Calculated properties

[r2SCAN+rVV10] ZnTe (F-43m), Na on Zn's site: Bader charge on Na for defect charge state q = -1 = 0.79 e